First-principles data

orthorhombic CaNbO₃ (wavelength: 633, thickness: 10) was studied in r2SCAN, for the best-conducting or the mean polarisation, where its first plasmon energy Ep (best-conducting or mean polarisation) equals 2.11 eV.
Within r2SCAN, for the best-conducting or the mean polarisation, monoclinic Pt₃Te₂₆ [C2/m, No. 12] (wavelength: 633, thickness: 10) is found to have a first plasmon energy Ep (best-conducting or mean polarisation) of 17.12 eV.